Computed values

Crystal & Case & Method & Remark & Result \\
\hline
N2 adsorbed on Co/Si-terminated CoSi(100) & - & rev-vdW-DF2 & - & shortest bond from adsorbate N to surface Co 1.81 Å; N-N bond length within the adsorbate 1.12 Å \\
amorphous Al2O3 surface with OH at an areal density of 7.2 nm⁻² & Si atom (in CH3Cl2Si; bonded to C and 2 Cl, and to O of the surface) of reacted SiMeCl3 (split into CH3Cl2Si (on O) and Cl (with no bond to the surface)), adsorbed at a surface density of 0.90 × 10¹⁴ per cm² & r²SCAN on r²SCAN+rVV10 geometries & one small patch, and a learned potential made the glass; the surface is metastable, as it has a lower form; other products may be lower & Bader charge of Si (ground state) 2.95 e; Bader charge of Si (with the core hole, counting its charge) 2.48 e; adsorbate's gain of Bader electrons with the core hole (which overstates the charge transfer) 0.25 \\